First-principles data

compound & symmetry & system & method & result \\
\hline
cubic Ba2ZrNbO6 & Fm-3m & at 6 gigapascals & optB88-vdW & V/N 13.9 Å³/atom \\
tetragonal Hf3ScTi4P4 & I4mm & - & MACE-MPA-0 (machine-learned potential) & shear sound speed (polycrystalline) 3.421 km s⁻¹; Debye temperature (elastic) 449.1 K \\
RuCuGa2 & P4/mmm & on the lattice of RuIrGa2 & DFT-r2SCAN & density of states N(E) averaged over approximately EF ± 0.2 eV 0.432 states/eV per atom \\
orthorhombic Zr4AgAl3 & Pmmm & - & PET-OMAD-S (machine-learned potential) & V/N 18.9 Å³/atom \\
rhombohedral NiTe & R-3m & +2% uniaxial deformation along [1-100], cell otherwise fixed & HSE06+D3(BJ) & density of states N(E) averaged over approximately EF ± 0.2 eV 0.479 states/eV per atom; mean magnitude of the group velocity on the Fermi surface 7.176 10⁵ m/s; elastic strain energy 1.773 meV/atom; uniaxial normal stress (compression negative) 1.601 GPa \\
monoclinic CaGeAs2O8 & C2/m & - & DFT-PBEsol & Debye temperature (elastic) 479.1 K \\
Rh2Ni3 & I4/mmm & - & WC & density of states N(E) averaged over approximately EF ± 0.2 eV 1.671 states/eV per atom; spin polarisation near the Fermi level -27.86 %; max. atomic spin moment ms 0.736 Bohr magnetons \\
trigonal Na2LiIrBr6 & P-3m1 & - & DFT-HSE06 & calculated band-gap energy 3.11 eV \\